DFT results

Calculations on an O atom (bonded to 1 In and 3 Zn; 3.22 Å from the defect) at interstitial H (charge -1; as H on metal; nearest metals Zn at 1.8 Å, In at 2.0 Å, Zn at 2.1 Å, Ga at 3.1 Å and Ga at 3.4 Å) in amorphous InGaZnO₄ quenched at 3 K/ps with HSE06 on r2SCAN geometries (remark: such values missed their lab check; a learned potential made the glass; usually not the lowest form at this charge; includes a lasting rearrangement of the glass) yield a ¹⁷O NMR quadrupolar coupling parameter C_Q of -0.99 MHz.